Calculated properties

Within HSE, Li2GaAlO4 [No. 10] is found to have a net magnetic moment of 0.00 μB/atom.
layered perovskite Ca2Nb2O7 [No. 4] was studied in r²SCAN, where its computed band gap equals 3.60 eV. Measurements on Ca2Nb2O7 (phase not stated) find a band gap of 4.3 eV (powder).
ZrSb [No. 194] was studied in r²SCAN, where its volume equals 25.6 Å³/atom.
PbF4 [No. 139] was studied in r²SCAN, where its electronic permittivity equals 2.77, its lowest optical vibration at Γ equals 114 cm⁻¹, its highest vibration at Γ, with the longitudinal shift equals 633 cm⁻¹ and its polar coupling factor 1/ε∞ − 1/ε0 equals 0.256.